Computed values

amorphous Ga-Zn-O with Ga:Zn = 1:2, O atom (of a hydroxyl; neighbours Ga at 1.85 Å (which has 4 O), Zn at 2.00 Å (4 O), Zn at 2.32 Å (5 O); H at 1.002 Å; 1.0 Å from the defect) at interstitial H (charge +1; as a hydroxyl; nearest metals Zn at 2.2 Å, Ga at 2.5 Å, Zn at 2.5 Å, Zn at 2.9 Å and Ga at 3.0 Å) by r2SCAN with a full core hole (remark: such values missed their lab check; a learned potential made the glass) => chemical shift of the O K absorption edge onset vs. the same atom with the defect absent 1.74 eV, O K-edge XANES centroid shift (same atom, with defect minus without) 0.90 eV
ZnO (P63mc) with Bi on 6.25% of the Zn sites (2.6×10²¹ cm⁻³), periodic array of neutral dopants, at the undoped r2SCAN lattice, no spin-orbit coupling by DFT-r2SCAN (remark: not checked against measurements) => mean energy of the Bi p level in the conduction band above the valence band edge 3.94 eV, bottom of the Bi p level in the conduction band (above the valence band edge) 3.44 eV, top of the Bi p level in the conduction band above the valence band edge 4.76 eV, filling of the Bi p level in the conduction band 0.0 %, share on Bi of the Bi p level in the conduction band 36 %
normal spinel magnesium aluminate, tungsten interstitial (W_{i}) by r2SCAN with HSE06 band edges (remark: a lower state may be missing; spin-orbit coupling matters here, and is left out; less sure for a partly filled d or f shell; the host's gap may be too narrow) => ε(-/2-) − Ev 6.86 eV, Ec − ε(-/2-) 0.32 eV
Mg_3 cluster on a 1T-HfS2 monolayer, lowest-energy geometry found, no chemical reaction with the support by r2SCAN+rVV10 (remark: this method missed its lab check; the program warned about an electronic state) => binding energy of one atom to the rest of the adsorbed cluster, relative to an isolated adatom (positive if bound) -0.11 eV
face-centered cubic silver, tin-vacancy complex (Sn_{Ag}–V_{Ag}), in the lowest-lying minimum on its diffusion path by RPBE (remark: a rival form or path lies close; the same calculation in PBEsol missed its lab check) => relaxation volume ΔV_rel 1.1 Å3
wurtzite ZnO (space group P63mc), Ag on Zn's site next to Al on Zn's site, charge +1, spin 1/2, about C1 symmetry, nucleus: Zn with 4 O at 1.96 to 1.99 Å, 3.36 Å from the atom with the most spin by DD-PBE0 on HSE06 geometries (remark: the isotropic part lacks core polarization) => ⁶⁷Zn Fermi contact parameter a -6.34 MHz, ⁶⁷Zn anisotropic hyperfine constant b (A∥ = a + 2b) 0.80 MHz
Ni(C2H5)Cl adsorbed on Al-terminated Ni2Al3(10-11) by rev-vdW-DF2 => Ni-Cl bond length of the adsorbed species 2.35 angstrom
4H-SiC (space group P63mc), Ti on Si's site next to interstitial F, 4H polytype, charge 0, spin 1/2, on the quasi-cubic site of Si, about Cs symmetry, nucleus: Ti with 1 F at 1.87 Å, 4 C at 1.99 to 2.20 Å and 3 Si at 2.53 to 2.58 Å, part of the defect and with the most spin by DD-PBE0 on HSE06 geometries (remark: not checked against measurements; this charge is never the stable one) => e²qQ/h of ⁴⁷Ti -21.3 MHz